Simulation summary

r2SCAN meta-GGA gives a defect pair of a Ga substitutional on Zr and a Cl substitutional on O in baddeleyite (ZrO2) (charge 0, on the O site with 3 Zr at 2.05 to 2.16 Å, atom: Cl with 1 Ga at 2.31 Å, 2 Zr at 2.49 to 2.53 Å and 7 O at 2.70 to 2.97 Å, part of the defect) a net Bader charge on Cl in the ground state of -0.67 e.
r2SCAN molecular dynamics predicts that the recoil ejection of GeO from the surface of bare p(2×2) buckled-dimer (100) surface of germanium modified by adding 1.6 oxygen atoms per square nanometer (GeO with its shared ligands kicked outward normal to the surface, its Ge bonded to 3 surface Ge and 1 surface O atoms, its O atoms making 1 bonds to surface Ge, Ge 0.82 Å under the uppermost atom, 1.28 nm², 0 K) (remark: this method missed its lab check on differences between elements' cohesive energies; may be off, as the trajectory didn't conserve energy well; the threshold for a recoil of one of its atoms alone could be quite different) has a threshold recoil energy of 6.50 eV and a threshold recoil energy normalized to the frozen-atom removal energy of 1.21.
r2SCAN meta-GGA gives a Tc substitutional on Si in beta-Si3N4 (spin-polarized, total moment 3 μB at charge state -4 and 2 μB at charge state -5) (remark: one charge is never the lowest (negative U); an unsure charge correction; such barriers missed their lab check, and real ones can be far lower) a classical electron capture barrier at charge -4 from the configuration coordinate diagram of 0.04 eV and a Marcus electron-capture barrier, q = -4 of 0.05 eV.
HSE06 on r2SCAN geometries predicts that Ta_Zn-doped Zn2SnO4 (P4122) at 6.25% site fraction, 1.5×10²¹ Ta/cm³ (neutral impurity under periodic boundary conditions, site surrounded by 6 O, site-symmetry group 1, cell held at the undoped r2SCAN lattice, without spin-orbit coupling) (remark: not checked against measurements) has a dopant-induced shift ΔE of the lowest-lying sublevel of the majority-spin valence-band edge of -0.101 eV, a majority-spin spectral weight of the lowest VBM sublevel of 17 %, a majority-spin VB edge shift (doped − undoped), second-lowest split level of -0.027 eV and a spectral weight of the second-lowest VBM-derived level (majority spin) of 45 %.
r2SCAN meta-GGA gives a Zn atom (bonded to 4 O; 3.39 Å from the defect) at an O vacancy (charge +2; the missing O was bonded to 1 Ga and 3 Zn; nearest metals Zn at 2.1 Å, Zn at 2.3 Å, Ga at 2.9 Å, Zn at 2.9 Å and Zn at 3.4 Å) in amorphous In-Ga-Zn oxide (In:Ga:Zn = 1:1:2) (remark: such values missed their lab check; a learned potential made the glass) a QCC C_Q for Zn-67 of -10.6 MHz and an EFG tensor asymmetry of 0.67.
PW6B95-D3(BJ)//ωB97X-D3(BJ) predicts that the precursor complex for gas-phase protolysis, Ti(N(CH3)2)4 + H2O2 → Ti(N(CH3)2)3(OOH) + HN(CH3)2 (in the singlet electronic state) (remark: not checked against measurements) has a H(298 K) − ΣH(free reactants, 298 K) of -30.0 kJ/mol.
DD-PBE0 on HSE06 geometries predicts that Ca on Hf's site next to Nb on Hf's site in monoclinic HfO2 [P21/c] (charge -2, spin 1/2, about C1 symmetry, nucleus: Hf with 7 O at 2.06 to 2.26 Å, 3.44 Å from the atom with the most spin) (remark: hardly checked against measurements for such a metal; the isotropic part lacks core polarization) has a Hf-177 isotropic HFCC of 8.20 MHz and an axial part (A∥ − A_iso)/2 of the ¹⁷⁷Hf hyperfine tensor of -0.17 MHz.
r2SCAN meta-GGA predicts that Ge interstitial in a-ZrO2 (q = +2, average of the lowest-energy sites of the cells) (remark: this method missed its lab check; a learned potential made the glass) has a distance between Ge and the closest atom of 1.87 angstrom.
r2SCAN+rVV10//rev-vdW-DF2 predicts that the reaction ZrCpCl3* → ZrCpCl2* + Cl* on Si-terminated ZrSi2(021) (axes c < a < b) (remark: this method puts whole depositions too far uphill) has a reaction energy with each species adsorbed separately of -1.14 eV.
PBE0-D3(BJ)/SMD//B3LYP-D4 with 12 explicit outer waters predicts that the ligand exchange [WO(OH)3(H2O)2] + C2H2O4 → [WO(C2O4)(OH)(H2O)2] + 2 H2O in water (ligand, in any protonation state: oxalate) (remark: not checked against measurements, and ωB97M-V/SMD's mean absolute error on binding constants is 2.5 log units) has a decimal logarithm of the equilibrium constant K at 25 °C of 7.0.
ωB97M-V/SMD//B3LYP-D4 predicts that the aqueous oxidation of the Si-Si bond of SiH(OH)-SiH2 in the ring SiH(OH)(SiH2)5 (a cluster model of amorphous silicon) by peracetic acid (with 3 extra water molecules treated explicitly, 1 mol L⁻¹ etchant, oxidation via a multistep mechanism) (remark: this method missed its lab check; in ωB97M-V/SMD it lies below a neighboring minimum, so is no barrier from that side) has a free energy of TS1 with respect to the isolated reactants at 25 °C (Si–O formation with 2 H transfers) of 62.7 kJ/mol.
HSE06 on r2SCAN geometries gives a Zn atom (neighbours O at 1.93, 1.94, 2.21 and 2.34 Å; H at 1.75 Å; nearest metal Ga at 2.85 Å; 1.75 Å from the defect) at an O vacancy holding two H (charge +1; as H2; the missing O was bonded to 2 Ga and 2 Zn; nearest metals Ga at 2.2 Å, Ga at 2.3 Å, Zn at 2.3 Å, Zn at 2.4 Å and Zn at 3.4 Å) in a-GaZnO (Ga:Zn = 2:1) (remark: a learned potential made the glass; this form is never the stable one in HSE06) an integrated s spin density within the atom's PAW sphere of 0.040 electrons, a p-projected spin density integrated over the atomic PAW sphere of 0.032 electrons and a local d spin magnetization in the PAW sphere of 0.015 electrons.